DFT results

Task: estimate the r2SCAN+rVV10 result for wurtzite Al0.75Sc0.25N with P on 8.33% of the anion sites (stress-free, one quasi-random Al36Sc12P4N44 cell).
Answer: mass density ρ 3.297 g/cc, effective polar phonon frequency for E ⊥ c 585 1/cm and ω_eff,∥ of the polar phonons (∥ c) 467 1/cm

Task: estimate the RPBE//r2SCAN+rVV10 result for the etch reaction LaF3(s) + 2 HBr(g) → LaFBr2(g) + 2 HF(g) of bulk LaF3 (space group P-3c1) (remark: only r2SCAN+rVV10 has a lab check's verdict).
Answer: ΔE_rxn per atom removed (overall reaction) 2.44 eV

Q: What does RPBE//r2SCAN+rVV10 give for the reaction CF3C2H4SH → C3H4F3S* + H* (by S-H scission) on clean (110) facet of Mo (1.12 nm² supercell) (remark: not checked against measurements)?
A: The energy of the adsorbed products relative to the separated reactants is -2.35 eV.

Q: What does transition-state theory on rev-vdW-DF2//r2SCAN+rVV10 give for the reaction [C4H9O3P]H* + Hf(NEtMe)4 → [C4H9O3P]Hf(NEtMe)3* + HNEtMe (Hf(NEtMe)4 = tetrakis(ethylmethylamido)hafnium) at a full inhibitor layer of butylphosphonic acid (bound by BuPO3H2 + OH* → PC4H10O3* + H2O; 3.4 per nm²) on amorphous SiO2 with 4.1 OH/nm² (A = 1.45 nm², P = 10 Pa) (remark: not checked against measurements; a chelated product may be lower; from a constrained structure, not a true saddle; one patch of a glass that a learned potential made; the slab has a lower form; the top may be a constrained point on the way into the layer; with estimated vibrations)?
A: The log10 of the net rate per site in s⁻¹ at 150 °C, ignoring competing reactions is -9.8, the log10 of the net rate per site in s⁻¹ at 250 °C, ignoring competing reactions is -9.4 and the log10 of the net rate per site in s⁻¹ at 350 °C, ignoring competing reactions is -9.0.

Q: What does r2SCAN give for an O atom (bonded to 3 In and 1 Ga at 1.89 to 2.37 Å) in amorphous In-Ga-Zn oxide (In:Ga:Zn = 3:1:2) (defect-free, quenched sample 2) (remark: such values missed their lab check; a learned potential made the glass; the sign means little, as η is near 1)?
A: The electric quadrupole coupling constant C_Q of the O-17 nucleus is 2.38 MHz and the EFG asymmetry parameter η is 0.97.

Task: estimate the HISS result for H at an interstitial site in amorphous In-Ga-Zn oxide (In:Ga:Zn = 1:3:2 at. ratio) (averaged over sites) (remark: a learned potential made the glass; not checked against measurements; some of its traps are shallow in r2SCAN, and may ionise in a larger cell).
Answer: Ec − ε(+1/−1) -0.11 eV and thermodynamic transition level ε(+1/-1) measured downwards from the CBM, after any downhill hop in each charge state -0.12 eV

Q: What does LAK on r2SCAN geometries give for an In atom (bonded to 5 O at 2.00 to 2.22 Å) in amorphous oxide with a metal composition of In:Ga:Zn = 2:2:1 (defect-free quenched configuration #1) (remark: such values missed their lab check, which had only other elements; a learned potential made the glass)?
A: The ¹¹⁵In NMR quadrupolar coupling parameter C_Q is 225 MHz.

Q: What does rev-vdW-DF2 give for N in place of one Si atom in the top plane of the Si-terminated PtSi(011) surface (axes b < a < c, N relaxes off the site) (remark: this method missed its lab check on pure metals)?
A: The ΔE_sub (N from NH3(g) − 3/2 H2(g), Si to Si(s)) is 2.91 eV.

Q: What does ωB97M-V//ωB97X-D3(BJ) give for the gas-phase dissociative electron attachment e⁻ + ScCl2(OiPr) → ScCl2 + OiPr⁻ (remark: not checked against measurements)?
A: The thermochemical threshold at 0 K is 3.34 eV.

Task: estimate the ωB97M-V//ωB97X-D3(BJ) result for the gas-phase ligand exchange Rh(CH2CHCHCH2)Cp + AlCl3 → Rh(CH2CHCHCH2)Cl + AlCpCl2 (remark: not checked against measurements).
Answer: relative enthalpy ΔH of the singlet TS in step 1 of 2 at 298 K (separated reactants as zero) -10.4 kJ mol⁻¹

Q: What does ωB97M-V/SMD//B3LYP-D4 give for the intermediate in the aqueous cleavage of the Si-N bond of Si(OH)3-NHBH2 (a cluster model of SiBN) by acid hydrolysis with H3O⁺ (3 further explicit waters, etchant at 1 mol/L, associative path; at this point: adduct)?
A: The Si-N Wiberg bond order (bond to the leaving group) is 0.38, the IAO net charge q(Si) of the central atom is 1.88 e and the charge of the departing N atom in the intrinsic atomic orbital basis is -0.83 e.

Q: What does r2SCAN + T-matrix and Boltzmann transport give for iron incorporated on the boron sublattice (Fe_B) in c-BN (N_defect = 1e20 cm^-3, charge state +1, free-carrier scattering omitted) (remark: this method missed its lab check on dopants that give free carriers; the defect's scattering is probably a little low)?
A: The lattice thermal conductivity κL at 200 K is 579 W/m-K, the lattice thermal conductivity κL at 400 K is 320 W/m-K and the lattice thermal conductivity κL at 600 K is 266 W/m-K.